First-principles data

SnPtS4 (Imma) was studied in GGA-PBE, where its harmonic mean of the directional hole effective masses equals 0.672 m_e.
the Ti2NbN3(010) surface (Immm) (film thickness 4.3 Å) was studied in RPBE (remark: doubtful: it includes the strain energy of another functional's geometry), where its E_surf equals 0.92 J m-2.
CuPt-ordered InSb0.5As0.5 (R3m) was studied in MACE-MPA-0+D3(BJ) (machine-learned potential), where its mean atomic volume equals 31.7 Å³/atom.
Within GGA-PBEsol, Si-site Co (site 3 of 6) in Si6Ge5Sn (P3m1) (1 out of 18) is found to have a cell parameter a of 3.956 Å, a length of lattice vector c of 19.41 Å, an average distance from the dopant site to its 4 nearest neighbors of 2.248 Å and a ΔV/V (per-atom volumes) of -0.969 %.
Nb2RuWO8 (P-1) was studied in MACE-MPA-0 (machine-learned potential), where its bulk elastic modulus equals 232 GPa.
Within GGA-PBE, a neutral Zn vacancy in zinc germanate (I-42d) (vs. pure elements, 28 atoms/cell) (remark: doubtful: it includes the strain energy of another functional's geometry) is found to have a ΔEf of 6.19 eV.
In experiments on Mo (Im-3m), a = 3.14 Å (bcc, 293 K) and the density is 10.2 g/cm³ (bcc, 298 K). Within GGA-PBE, molybdenum is found to have a cell parameter a of 3.158 Å, a crystal density of 10.12 g cm⁻³, a mean distance to the closest neighbouring atom of 2.735 Å and a shortest interatomic distance of 2.735 Å.
Within rVV10, a neutral Pb vacancy in PbSnSe2Te (R3m) (35-atom simulation cell) is found to have a density of electronic states g(E) within roughly 0.4 eV on either side of the Fermi level of 0.509 states/eV per atom.